According to rVV10, Sr2BiNbO6 (Pmm2) (remark: doubtful) has an effective mass of electrons of 1.67 m_e.
At the PBEsol level, rhombohedral Bi (R-3m) (remark: doubtful: the k-mesh, or the interpolation on it, may be too coarse) shows an electronic density of states near the Fermi level (within about 0.4 eV) of 0.211 states/eV per atom.
According to PBE, spinel ZnIn2O4 (Fd-3m) has a cell volume per atom of 13.3 Å3/atom.
At the PBE0@PBE level, WMoSeTe3 (P3m1) (+2.4% biaxial strain in the (0001) plane) shows a theoretical minimum direct band gap of 1.681 eV.
At the LDA level, PbSnBr2I2 (Pm) shows an effective mass of electrons of 0.39 m_e.
At the PET-OMAD-S (machine-learned potential) level, Sc2Ga2Al3N7 (Cm) shows a lowest optical-branch frequency at the BZ center (negative for an imaginary mode) of 145.0 1/cm.
At the PET-OMAD-S (machine-learned potential) level, Hf2WMo3N6 (P3m1) (-1.5% equibiaxial strain in (0001)) shows an energy difference ΔE with respect to the unstrained lattice of 7.554 meV atom⁻¹ and a mean in-plane stress (negative in compression) of -8.177 GPa.
According to PBE, Zn2SSe (P3m1) (+1.5% equibiaxial strain in (0001)) has a lowest optical-branch frequency at the BZ center (negative for an imaginary mode) of 62.88 1/cm, a direction-averaged optical dielectric constant of 6.530 and an orientationally averaged refractive index in the long-wavelength limit of 2.555.